DFT results

We ran DFT-LDA on Pt4S6TeSe (Cm) (remark: doubtful: it includes the strain energy of another functional's geometry) and found that its mixing energy relative to Pt2S3Se and Pt2S3Te in the Pm structure is 2.354 meV/atom.